Calculated properties

## V3CS2 in R-3m, rhombohedral, double counting: fixed, bands: pbesol, kelvin: 600
PBEsol+DMFT at 600 K with a fixed double counting, paramagnetic results
band gap of the paramagnetic state from DMFT: 0.0 eV
m*/m_band (DMFT): 1.38
DMFT electronic specific heat coefficient per formula unit: 15.9 mJ/(mol K²)
maximum single-axis long-lived local moment of the paramagnetic phase from DMFT: 0.49 μB
maximum root-mean-square z component of the instantaneous local moment in DMFT: 1.94 μB

## Zr2TiO6 in Fddd
r2SCAN results
average volume per atom: 13 Å^3/atom

## NaGaS2 in I-42d, (102) surface
r2SCAN results
surface energy γ: 0.5 J m-2

## W2Y2O7 in C2/m, monoclinic
r2SCAN+U results
shear modulus: 96 GPa
Young modulus: 246 GPa

## FeMn3Ta2 in Cmcm, orthorhombic
r2SCAN results
net magnetic moment μ: 0.3 μ_B/atom

## LuMnO5B in P-1, triclinic
r2SCAN+U results
net magnetic moment μ: 0.0 μ_B/atom

## MnV11N6H2 in Cm
r2SCAN results
average volume per atom: 9 Å^3/atom

## Gd3Ni2Pb in P-3m1
r2SCAN results
crystallographic density Dx: 9.20 g/cc
formation energy with respect to competing phases: 186 meV per atom
atomization energy per atom: 4.34 eV atom⁻¹
N(EF): 0.44 per eV per atom

## Ta3SiBi2 in Cm, monoclinic
r2SCAN+rVV10 results
crystallographic density Dx: 11.91 g/cc
formation energy with respect to competing phases: 94 meV per atom
atomization energy per atom: 6.05 eV atom⁻¹
N(EF): 0.48 per eV per atom

## MnCr3V in Cmmm, orthorhombic
r2SCAN results
crystallographic density Dx: 6.63 g/cc
formation energy with respect to competing phases: 13 meV per atom
atomization energy per atom: 3.75 eV atom⁻¹
N(EF): 0.19 per eV per atom

## MoFe2O6 in C2/c, monoclinic
r2SCAN+U results
net magnetic moment μ: 0.0 μ_B/atom

## AlCuBi2S5 in P21/m, monoclinic
r2SCAN+rVV10 results
average volume per atom: 23 Å^3/atom